Simulation summary

Formula, Space group, Case, observed, Method, Remark, Result
hcp Ru, P63/mmc, "(10-10) surface, 7.1 Å film", -, DFT (PBEsol), -, density of states within about 0.2 eV of the Fermi level 1.473 states/eV per atom
hexagonal silicon carbide, P63/mmc, -, -, PBE+rVV10L, -, density of states within about 0.2 eV of the Fermi level 0.116 states/eV per atom
orthorhombic Cs-Rb compound Cs2Rb, Fmmm, "(010) surface plane, 18.9 Å slab", -, DFT (PBE), -, density of states within about 0.2 eV of the Fermi level 1.133 states/eV per atom
Hf2ZrSe5Te, Cm, "sheet, 2 layers", -, PBE+D3(BJ), doubtful, density of states within about 0.2 eV of the Fermi level 0.111 states/eV per atom
Re-Fe compound ReFe3, -, "film with its surfaces parallel to the (0001) planes, approximately 10 Å in thickness, {0001}-oriented in the parent hexagonal frame, osmium in place of the outermost iron", -, r2SCAN meta-GGA, doubtful, density of states within about 0.2 eV of the Fermi level 0.932 states/eV per atom
rock-salt YSe, Fm-3m, -, -, DFT (PBEsol), -, density of states within about 0.2 eV of the Fermi level 0.494 states/eV per atom; mean Fermi velocity 8.503 10⁵ m/s
monoclinic Li-Sc-Ag compound Li2ScAg2, C2/m, "(110) surface plane, 3.5 Å slab", -, DFT (PBE), -, density of states within about 0.2 eV of the Fermi level 0.786 states/eV per atom
orthorhombic magnesium silver nitride (MgAgN), Pnma, "(010) surface plane, 5.4 Å slab", -, vdW-DF-C09, doubtful, density of states within about 0.2 eV of the Fermi level 0.275 states/eV per atom
orthorhombic Ta2AsP, Imm2, -, -, DFT (PBEsol), -, density of states within about 0.2 eV of the Fermi level 0.143 states/eV per atom
monoclinic SnPbSi3CGe4, Cm, "(010) surface plane, 5.8 Å slab", -, PW91, -, density of states within about 0.2 eV of the Fermi level 0.420 states/eV per atom
trigonal Ag-In-Sn compound AgInSn, P3m1, -, -, DFT (PBEsol), doubtful, density of states within about 0.2 eV of the Fermi level 0.359 states/eV per atom
Au3In2Ga4, P-3m1, -, -, PBE+D3(BJ), -, density of states within about 0.2 eV of the Fermi level 0.323 states/eV per atom
tetragonal SnPb2CGe2, I-4m2, "(100) surface plane, 6.2 Å slab", -, rev-vdW-DF2, -, density of states within about 0.2 eV of the Fermi level 0.441 states/eV per atom
monoclinic TiTaGe2Si2, C2, -, -, optB86b-vdW, -, density of states within about 0.2 eV of the Fermi level 0.305 states/eV per atom
HfNbCN, R3m, "(11-20) surface, 6.4 Å film", -, DFT (PBE), -, density of states within about 0.2 eV of the Fermi level 0.470 states/eV per atom
W-Ir compound WIr, -, "film with its surfaces parallel to the (100) planes, ca. 11 Å thick, outermost iridium exchanged for nickel", -, DFT-LDA, -, density of states within about 0.2 eV of the Fermi level 0.780 states/eV per atom
Ba2P, R-3m, "(10-11) surface, 11.7 Å film", -, MS2, -, density of states within about 0.2 eV of the Fermi level 0.469 states/eV per atom
tetragonal niobium tantalum carbide (NbTaC2), P4/mmm, -, -, DFT (PBEsol), -, density of states within about 0.2 eV of the Fermi level 0.335 states/eV per atom; mean Fermi velocity 8.660 10⁵ m/s
orthorhombic Ni-Al compound NiAl2, Immm, "(001) surface plane, 8.0 Å slab", -, PW91, -, density of states within about 0.2 eV of the Fermi level 0.569 states/eV per atom
Ru3Ga, P63/mmc, -, -, DFT-LDA, -, density of states within about 0.2 eV of the Fermi level 1.422 states/eV per atom
rhombohedral ZnSnAsSb, R3m, -, -, r2SCAN+SOC, doubtful, density of states within about 0.2 eV of the Fermi level 0.025 states/eV per atom
tantalum carbide, -, "film with its surfaces parallel to the (001) planes, approximately 9 Å thick", -, DFT (PBE), -, density of states within about 0.2 eV of the Fermi level 0.308 states/eV per atom
orthorhombic titanium tantalum sulfide (TiTaS2), Imm2, "(100) surface plane, 6.6 Å slab", -, DFT (PBEsol), -, density of states within about 0.2 eV of the Fermi level 1.032 states/eV per atom
fcc lanthanum, -, -, -, DFT (PBE), -, density of states within about 0.2 eV of the Fermi level 1.940 states/eV per atom; mean Fermi velocity 4.104 10⁵ m/s
L21 MnNi2Ge, -, "(110) surface plane, 8.2 Å slab", -, DFT (PBEsol), -, density of states within about 0.2 eV of the Fermi level 0.669 states/eV per atom; spin polarisation near the Fermi level -21.05 %; largest spin moment on one atom 3.857 μB
Heusler VMn2Al, -, -, "ordered moment 1.5 μB (L21, for Mn, 298 K, neutron powder diffraction)", r2SCAN meta-GGA, doubtful, density of states within about 0.2 eV of the Fermi level 0.636 states/eV per atom; mean Fermi velocity 2.323 10⁵ m/s; spin polarisation near the Fermi level -89.61 %; largest spin moment on one atom 1.784 μB
tetragonal Sc-Ni-Sn compound Sc2Ni2Sn, P4/mbm, -, -, PW91, -, density of states within about 0.2 eV of the Fermi level 0.701 states/eV per atom
1T-tantalum disulfide, P-3m1, -, -, DFT-LDA, -, density of states within about 0.2 eV of the Fermi level 0.452 states/eV per atom; mean Fermi velocity 5.762 10⁵ m/s
HfTiGeSi3, C2, "(100) surface, 4.3 Å film", -, DFT-LDA, doubtful, density of states within about 0.2 eV of the Fermi level 0.612 states/eV per atom
orthorhombic platinum nickel silicide (PtNiSi2), Pmc21, -, -, DFT (PBEsol), -, density of states within about 0.2 eV of the Fermi level 0.248 states/eV per atom
Ta2Mo2CN, I-4m2, "(100) surface, 4.3 Å film", -, DFT (PBE), -, density of states within about 0.2 eV of the Fermi level 0.717 states/eV per atom
γ′-TaCo3, -, "(111) surface plane, 6.2 Å slab", -, DFT (PBEsol), -, density of states within about 0.2 eV of the Fermi level 1.749 states/eV per atom